First-principles data

Task: estimate the PET-OMat-S (machine-learned potential) result for NbMoCN in P-6m2, no. 187 ((4+4) SL).
Answer: volume 10.8 Å³/atom

Q: What does PET-MAD-S 1.6 (machine-learned potential) give for BeCu₂SiSe₂S₂ in Amm2, no. 38 ((1+1) SL)?
A: The θD from the mean sound velocity is 355.2 K.

Q: What does PBEsol+D3(BJ) give for SnSe₂ in I-42d, no. 122?
A: The harmonic average of the effective mass of holes over crystal directions is 0.482 mₑ.

Task: estimate the r2SCAN+SOC result for CaYSeS in P4/mmm, no. 123 ((3+3) SL).
Answer: average DOS within approximately ±0.4 eV of the Fermi level 0.303 states/eV per atom

Task: estimate the DFT (r2SCAN) result for HfNbSi in Ima2, no. 46.
Answer: theoretical band-gap energy 0.00 eV

Q: What does PET-OMat-S (machine-learned potential) give for NbTiWCo in P4mm, no. 99?
A: The volume is 15.3 Å³/atom.

Task: estimate the DFT (r2SCAN) result for TaTi in Pm-3m, no. 221 ((1+1) SL).
Answer: average DOS within approximately ±0.4 eV of the Fermi level 1.741 states/eV per atom

Q: What does DFT-PBEsol give for Ta₃W₃Au₂ in R32, no. 155 ((1+1) SL)?
A: The isotropic aggregate VS is 2.120 km s⁻¹ and the θD from the mean sound velocity is 278.3 K.

Q: What does DFT (r2SCAN) give for LaAlTeSe in Pm, no. 6 ((3+3) SL)?
A: The ⟨dNN⟩ for Te is 2.714 angstrom and the ⟨dNN⟩ for Se is 2.533 angstrom.

When PtAl2 (Fm-3m) is measured, the band gap is 0 eV (a metal, no gap).
Task: estimate the hybrid DFT (HSE06) result for fluorite-type PtAl2 in Fm-3m.
Answer: theoretical band-gap energy 0.00 eV

Task: estimate the hybrid DFT (HSE06) result for Ni2AlSi2 in P-3m1 (remark: doubtful: it includes the strain energy of another functional's geometry).
Answer: formation energy from the elements -0.47 eV/atom

Q: What does DFT (LDA) give for CdI2-type SiS₂?
A: The theoretical band-gap energy is 1.19 eV.

Q: What does MACE-MPA-0 (machine-learned potential) give for Ca2Co2SnSi in P4mm (1 + 1 superlattice)?
A: The bulk modulus B is 63 GPa.

Q: What does BLYP give for HfFeIr2Co2AlGa in P-4m2 (1 + 1 superlattice)?
A: The total magnetic moment per atom is 0.70 Bohr magnetons per atom.

Task: estimate the DFT (r2SCAN) result for LaYAl₂O₆ in P4/mmm, no. 123 ((2+2) SL).
Answer: harmonic average of the effective mass of holes over crystal directions 1.523 mₑ and 50th-percentile optical transition energy 9.382 eV

Q: What does MS1 give for VRh in Cmmm (remark: doubtful: it includes the strain energy of another functional's geometry)?
A: The formation energy from the elements is -0.49 eV/atom.

Q: What does r2SCAN+rVV10 give for wolframite-type MgWO4 in P2/c?
A: The CBM effective mass is 2.22 mₑ.

Q: What does PET-OMat-S (machine-learned potential) give for Zr₂Co₂Ni in Immm, no. 71?
A: The formation energy from the elements is -0.34 eV/atom.

Q: What does DFT (LDA) give for CdZn2BiSb in P-3m1 (2 + 2 superlattice) (remark: doubtful: it includes the strain energy of another functional's geometry)?
A: The formation energy from the elements is 0.22 eV/atom.

Q: What does SevenNet-0 (machine-learned potential) give for KNaIn2As2 in P21/m (2 + 2 superlattice)?
A: The GH is 8.89 GPa, the Young's modulus E in the Hill approximation is 23.26 GPa, the polycrystalline Poisson's ratio ν (Hill average) is 0.308, the speed of sound (longitudinal, polycrystalline) is 2.817 km s⁻¹, the isotropic aggregate VS is 1.484 km s⁻¹ and the θD from the mean sound velocity is 158.5 K.

Task: estimate the PET-OMat-S (machine-learned potential) result for ScInTe₂ in P-3m1, no. 164 ((3+3) SL).
Answer: formation energy from the elements -0.78 eV/atom

Task: estimate the DFT (r2SCAN) result for Li₄CaPbP₂H₂ in C2/m, no. 12 ((2+2) SL).
Answer: theoretical band-gap energy 0.00 eV

Task: estimate the DFT (r2SCAN) result for Ir2CoNi in I-4m2.
Answer: theoretical band-gap energy 0.00 eV

Task: estimate the DFT (r2SCAN) result for Hf₂Sn in I4/mmm, no. 139.
Answer: average DOS within approximately ±0.4 eV of the Fermi level 0.550 states/eV per atom

Task: estimate the SevenNet-l3i5 (machine-learned potential) result for Ce₂Se₂BrCl in P-4m2, no. 115 ((1+1) SL).
Answer: GH 25.20 GPa, Young's modulus E in the Hill approximation 65.76 GPa, ω_max(Γ) of the simulation cell 214.2 1/cm, polycrystalline Poisson's ratio ν (Hill average) 0.305, speed of sound (longitudinal, polycrystalline) 3.880 km s⁻¹ and isotropic aggregate VS 2.056 km s⁻¹

Task: estimate the DFT-PBEsol result for HfIr in P4/mmm.
Answer: volume 16.9 Å³/atom

Task: estimate the rev-vdW-DF2 result for ZrSnPt₂S₂Se₆ in Pm, no. 6 ((1+1) SL).
Answer: CBM effective mass 0.52 mₑ

Task: estimate the DFT (r2SCAN) result for Nb₆AlSb in Pm-3, no. 200 ((1+1) SL).
Answer: average DOS within approximately ±0.4 eV of the Fermi level 1.040 states/eV per atom

Q: What does SevenNet-0+D3(BJ) (machine-learned potential) give for Cs₂PdBiSb in C2/m, no. 12 ((2+2) SL) (remark: doubtful: it relaxed to a cell whose proportions differ from the given one's by over 8%)?
A: The volume is 37.3 Å³/atom.

Q: What does DFT (r2SCAN) give for Ta2Cu3Ni3 in P-6m2?
A: The density is 11.98 g/cc, the average nearest-neighbor distance is 2.558 angstrom, the cell length a is 5.248 angstrom, the unit-cell parameter c is 4.234 angstrom and the average distance between Ta and its 12 nearest neighbours is 2.627 angstrom.

Q: What does DFT-PBEsol give for Mg₂Ag₃In in P-3m1, no. 164?
A: The volume is 18.1 Å³/atom.

Q: What does DFT-PBEsol give for FeReAu2Ga4 in Pmm2 (1 + 1 superlattice)?
A: The formation energy from the elements is -0.02 eV/atom.